The reaction SiMe2(nOct)(NMe2) → SiMe2(nOct)* + NMe2* (SiMe2(nOct)(NMe2) = (dimethylamino)dimethyl(octyl)silane) on clean molybdenum (110) surface (1.54 nm² supercell, gas pressure 10 Pa) was studied in transition-state theory on optB88-vdW//r2SCAN+rVV10 (remark: r2SCAN+rVV10 missed its lab check on sticking probabilities; crowded by its periodic images; the product can fall back, so it assumes a further step that takes 1 s; with estimated vibrations), where its log10 of the site-normalised net rate (s⁻¹) at 150 °C, parallel reactions not considered equals 2.7, its log10 of the site-normalised net rate (s⁻¹) at 250 °C, parallel reactions not considered equals 3.4, its log10 of the site-normalised net rate (s⁻¹) at 350 °C, parallel reactions not considered equals 2.2 and its log10 of the site-normalised net rate (s⁻¹) at 450 °C, parallel reactions not considered equals -0.4.